trigonal BaLaNi₂As₂(112̄0) (P3̄m1, #164), 6.2 Å thick film by PBEsol → surface energy 1.17 J/m²
monoclinic ordered In₀.₂₅Ga₀.₇₅Se (P2/m, #10), 2D sheet, 1L by r2SCAN-L (remark: doubtful) → hole mass (harmonic mean over directions) 3.310 m_e
trigonal Au₃In₅Sn (P3m1, #156), neutral Au-on-In antisite (site 1 of 5), relative to the pure elements, supercell of 36 atoms by optB88-vdW (remark: doubtful: it includes the strain energy of another functional's geometry) → defect formation energy 0.10 eV
Au5Cu4Ga2 (C2/m) by r²SCAN → theoretical band gap 0.00 eV
tetragonal dichromium boride (Cr₂B) (I4/mcm, #140), O atom occupying a B lattice site, doped with 12.5% oxygen by r2SCAN+rVV10 → density of states within about 0.4 eV of the Fermi level 0.785 states/eV per atom
HfCrRuAl (F-43m), (110) surface, 15.4 Å film by AM05 (remark: doubtful: it includes the strain energy of another functional's geometry) → surface energy 2.58 J/m²
tetragonal Pt₁₂AgZn₃ (P4/mmm, #123), neutral Pt-site vacancy (site 3 of 5), relative to the pure elements, supercell of 32 atoms by r²SCAN → defect formation energy 1.27 eV
tetragonal Hf₃Zn₂In (P4/mmm, #123) by r²SCAN → lattice constant a 3.039 Å, lattice constant c 12.29 Å, density 11.43 g/cm³, mean distance to the nearest neighbour 2.891 Å, shortest distance between two atoms 2.855 Å
trigonal Ni₂AuInSb (P3m1, #156), neutral Ni self-interstitial, relative to the pure elements, supercell of 45 atoms by LDA (remark: doubtful: it includes the strain energy of another functional's geometry) → defect formation energy -0.07 eV
Chevrel-phase Mo₆BiSe₈ by r²SCAN → density of states within about 0.4 eV of the Fermi level 0.371 states/eV per atom
orthorhombic Y₂RhPt₅ (Pbam, #55), neutral Pt-site vacancy (site 2 of 3), simulation box of 32 atoms by HSE06 → density of states within about 0.4 eV of the Fermi level 0.605 states/eV per atom
monoclinic MgCd₂Te₃ (Cc, #9), Ga atom occupying a Cd lattice site (site 2 of 2), 1 out of 12 by HSE06 (remark: doubtful) → substitution energy 1.40 eV
monoclinic Y₄AlSe₂ (P2₁/m, #11), neutral Y-site vacancy (next to 2 Al and 2 Se), simulation box of 28 atoms by LDA → density of states within about 0.4 eV of the Fermi level 0.715 states/eV per atom
InSb₂S₄F, As atom occupying a Sb lattice site (5-fold site) in a sheet, 1 out of 8 by LDA (remark: doubtful) → electron affinity 4.46 eV
ReO3-type scandium trifluoride, Sn atom occupying a Sc lattice site, 1 out of 8 by r²SCAN → net spin moment of the cell 1 μB, largest spin moment on one atom 0.285 μB
tetragonal CaCu₂GeS₄(100) (I4̄2m, #121), 8.7 Å thick film by r2SCAN+rVV10 → theoretical band gap 1.29 eV